{"compound": "orthorhombic Sn3SiO8", "space_group": "Cmmm", "method": "DFT-PBEsol", "mean atomic volume [Å³/atom]": 11.0}
{"compound": "hexagonal InGaAlAs3", "space_group": "P63mc", "method": "DFT (r2SCAN)", "directional harmonic mean hole mass ⟨1/mh*⟩⁻¹ [m_0]": 0.164, "polycrystalline shear modulus in the Voigt-Reuss-Hill approximation [GPa]": 37.88, "Hill Young's modulus EH [GPa]": 95.65, "second-order elastic constant C11 [GPa]": 121.3, "second-order elastic constant C12 [GPa]": 44.79}
{"compound": "MnBiAlTe4", "system": "sheet", "method": "DFT-PBE", "remark": "doubtful", "work function Φ [eV]": 4.96}
{"compound": "rhombohedral Bi2PbHfO6", "space_group": "R-3", "system": "at 3 GPa", "method": "DFT-PBE", "conduction-band effective mass [m_0]": 0.64}